First-principles data

Ga3AlP4 (Pmm2), -1% uniaxial strain along [001]
functional: HSE06@PBE
calculated energy band gap: 2.18 eV

Ir3Ag2Cu (P3m1)
functional: WC
D(E) averaged from about 0.4 eV below to about 0.4 eV above EF: 0.885 states/eV per atom

1T-HfSe2, -3% equibiaxial strain in (0001)
functional: optB86b-vdW
lowest optical phonon frequency at Γ (imaginary shown as negative): 100.6 cm^-1

Ru3Ir2Co (P-3m1), uniaxial ε_[0001] = +1.5%, ε⊥ = 0
functional: PBEsol
average nearest-neighbor distance: 2.624 angstrom
d_min(Co–first shell): 2.588 angstrom
maximum distance from Co to its first-shell neighbors: 2.660 angstrom